First-principles data

According to r2SCAN ΔSCF on r2SCAN+rVV10 geometries, a C atom (in C11H24N3Zr; bonded to 3 H and N; C-N 1.44 Å; one of 2 alike) of reacted ZrCp(NMe2)3 (turned into C11H24N3Zr (with H from the slab, on O)) on OH-terminated amorphous SiO2 (4.1 OH nm⁻²) (0.69 nm⁻² coverage) (remark: not checked against measurements; one small patch, and a learned potential made the glass; the surface is metastable, as it has a lower form; other products may be lower) has a core-level C 1s binding-energy shift (relative to C bonded to 3 H and N in gaseous ZrCp(NMe2)3) of -0.56 eV, an initial-state part of the C 1s shift (relative to C bonded to 3 H and N in gaseous ZrCp(NMe2)3) of -0.05 eV and a final-state (screening) part of the C 1s shift (relative to C bonded to 3 H and N in gaseous ZrCp(NMe2)3) of -0.51 eV.